{"formula": "La2Ni2In", "sg": "P4/mbm", "case": "r2SCAN structure", "xc": "PBEsol + Boltzmann transport with a constant mean free path", "remark": "the same calculation in r2SCAN missed its lab check; the mean Hall coefficient's sign depends on the scattering that is assumed", "normal Hall coefficient at 295 K (low field along a, negative for n-type conduction) [×10⁻¹⁰ m³/C]": 2.10, "ordinary weak-field Hall coefficient at 295 K with the field along the c axis (negative for electron-like carriers) [×10⁻¹⁰ m³/C]": 1.30, "low-field ordinary Hall constant at 295 K, averaged over field directions (positive if hole-like) [×10⁻¹⁰ m³/C]": 1.83}
{"formula": "BaPtSb", "sg": "P-6m2, no. 187", "case": "r2SCAN structure", "xc": "r²SCAN + spin-orbit coupling + Boltzmann transport with a constant mean free path", "remark": "the same calculation in r2SCAN missed its lab check; without dispersion, so weakly bound layers or chains may lie too far apart; so anisotropic that a polycrystal's value can lie far from the mean", "normal Hall coefficient at 295 K (low field along a, negative for n-type conduction) [×10⁻¹⁰ m³/C]": 7.21, "ordinary weak-field Hall coefficient at 295 K with the field along the c axis (negative for electron-like carriers) [×10⁻¹⁰ m³/C]": 5.35, "low-field ordinary Hall constant at 295 K, averaged over field directions (positive if hole-like) [×10⁻¹⁰ m³/C]": 6.59}
{"formula": "Y4PtGa12", "sg": "Im-3m", "case": "r2SCAN structure", "xc": "PBEsol + Boltzmann transport with a constant relaxation time", "remark": "the same calculation in r2SCAN missed its lab check on Hall coefficients for a constant mean free path", "weak-field ordinary Hall coefficient at 295 K [×10⁻¹⁰ m³/C]": 3.50}
{"formula": "Ir2Al9", "sg": "P21/c, no. 14", "case": "r2SCAN structure, axes a < b < c", "xc": "r²SCAN + Boltzmann transport with a constant mean free path", "remark": "this method missed its lab check; a component's sign depends on the scattering that is assumed", "low-field ordinary Hall constant at 295 K, averaged over field directions (positive if hole-like) [×10⁻¹⁰ m³/C]": 2.52}
{"formula": "HfRuP", "sg": "P-62m, no. 189", "case": "r2SCAN structure", "xc": "r²SCAN + Boltzmann transport with a constant mean free path", "remark": "this method missed its lab check; a component's sign depends on the scattering that is assumed; so anisotropic that a polycrystal's value can lie far from the mean", "normal Hall coefficient at 295 K (low field along a, negative for n-type conduction) [×10⁻¹⁰ m³/C]": 0.847, "ordinary weak-field Hall coefficient at 295 K with the field along the c axis (negative for electron-like carriers) [×10⁻¹⁰ m³/C]": 21.1, "low-field ordinary Hall constant at 295 K, averaged over field directions (positive if hole-like) [×10⁻¹⁰ m³/C]": 7.58}
{"formula": "YCoIn5", "sg": "P4/mmm, no. 123", "case": "r2SCAN structure", "xc": "r²SCAN + spin-orbit coupling + Boltzmann transport with a constant relaxation time", "remark": "the same calculation in r2SCAN missed its lab check on Hall coefficients for a constant mean free path", "normal Hall coefficient at 295 K (low field along a, negative for n-type conduction) [×10⁻¹⁰ m³/C]": 2.03, "ordinary weak-field Hall coefficient at 295 K with the field along the c axis (negative for electron-like carriers) [×10⁻¹⁰ m³/C]": -3.69, "low-field ordinary Hall constant at 295 K, averaged over field directions (positive if hole-like) [×10⁻¹⁰ m³/C]": 0.123}
{"formula": "Cu2GeS3 (copper germanium sulfide)", "sg": "Imm2, no. 44", "case": "r2SCAN structure, axes a < c < b", "xc": "PBEsol + Boltzmann transport with a constant relaxation time", "remark": "the same calculation in r2SCAN missed its lab check on Hall coefficients for a constant mean free path; its Fermi surface is small, so slight doping could change this greatly; it has a gap, or nearly one, in some functional, so may be no metal; a component's sign depends on the scattering that is assumed; so anisotropic that a polycrystal's value can lie far from the mean", "normal Hall coefficient at 295 K (low field along a, negative for n-type conduction) [×10⁻¹⁰ m³/C]": -311, "ordinary R_H at 295 K (H ∥ b, low-field limit, negative if electron-like) [×10⁻¹⁰ m³/C]": -26.4, "ordinary weak-field Hall coefficient at 295 K with the field along the c axis (negative for electron-like carriers) [×10⁻¹⁰ m³/C]": -222, "low-field ordinary Hall constant at 295 K, averaged over field directions (positive if hole-like) [×10⁻¹⁰ m³/C]": -187}
{"formula": "D019 Mg3Sn", "case": "r2SCAN structure", "xc": "r²SCAN + Boltzmann transport with a constant relaxation time", "remark": "this method missed its lab check on Hall coefficients for a constant mean free path; a component's sign depends on the scattering that is assumed", "normal Hall coefficient at 295 K (low field along a, negative for n-type conduction) [×10⁻¹⁰ m³/C]": -0.966, "ordinary weak-field Hall coefficient at 295 K with the field along the c axis (negative for electron-like carriers) [×10⁻¹⁰ m³/C]": 1.31, "low-field ordinary Hall constant at 295 K, averaged over field directions (positive if hole-like) [×10⁻¹⁰ m³/C]": -0.209}